First-principles data

Q: What does DFT (PBEsol) give for Sn6AuPd8(0001) [No. 148] (d_slab = 10.9 Å)?
A: The surface energy σ is 0.7 J/m².

Q: What does DFT (PBEsol) give for the (101) surface of Hf2MnB2 [P4/mbm] (8.7 Å film)?
A: The surface energy σ is 3.4 J/m².

Task: estimate the DFT (r2SCAN) result for the (10-10) surface of IrPd2Te6 [P-31m] (6.2 Å film).
Answer: surface energy σ 0.6 J/m²

Q: What does DFT (r2SCAN) give for ScTe(11-20) [No. 194] (d_slab = 10.2 Å)?
A: The surface energy σ is 0.7 J/m².

Task: estimate the DFT (PBEsol) result for Ti2N2O(010) [No. 36] (d_slab = 9.0 Å).
Answer: surface energy σ 1.4 J/m²

Q: What does DFT-LDA give for RuNb3(001) [No. 63] (d_slab = 4.5 Å) (remark: doubtful: it includes the strain energy of another functional's geometry)?
A: The surface energy σ is 2.8 J/m².

Task: estimate the r2SCAN+rVV10 result for CuPS(010) [No. 62] (d_slab = 7.1 Å).
Answer: surface energy σ 0.7 J/m²

Task: estimate the vdW-DF-cx result for Cu2Ba3O6(101) [No. 139] (d_slab = 3.8 Å) (remark: doubtful: it includes the strain energy of another functional's geometry).
Answer: surface energy σ 1.0 J/m²